{"compound": "metathesis reaction MoO2(CH3)Cl + Al(CH3)3 → MoO2(CH3)2 + Al(CH3)2Cl in the gas phase", "method": "ωB97X-D3(BJ)", "transition-state entropy at 298 K and 1 bar relative to the separated reactants, singlet path [J/(mol K)]": -185.9, "zero-point contribution to the transition-state enthalpy relative to the separated reactants, singlet path [kJ mol⁻¹]": 7.6}
{"compound": "rutile GeO2", "space_group": "P42/mnm", "system": "Si on Ge's site next to a vacancy of Ge, charge -2, spin 1, about C1 symmetry, nucleus: O with 1 Si at 1.80 Å and 2 Ge at 1.90 to 1.96 Å, 6.33 Å from the atom with the most spin", "method": "PBEsol on HSE06 geometries", "isotropic part of the ¹⁷O hyperfine tensor [MHz]": -9.49, "A_dip(¹⁷O) (A∥ = A_iso + 2A_dip) [MHz]": -12.5, "quadrupolar coupling constant χ of oxygen-17 [MHz]": 5.08, "∫(ρ↑ − ρ↓) dV over the atom's Voronoi cell [electrons]": 0.149}